non-crystalline Al2O3 carrying 7.2 fluorine atoms per nm² of surface, surface Al atom (bonded to F and 3 O, and to N of the adsorbate; 1.5 Å below the adsorbate-free surface's top heavy atom) beside intact adsorbed SiH3(NiPr2), adsorption density 0.90 nm⁻² by HSE06 ΔSCF on r2SCAN+rVV10 geometries (remark: its lab check passed, but had no case like this; one small patch, and a learned potential made the glass; the surface is metastable, as it has a lower form; its calibration, in a metal, may not carry over; a bond of the surface opens) → Al 2p3/2 binding energy (referenced to the vacuum level of the adsorbate-free surface, calibrated to one measured line) 81.92 eV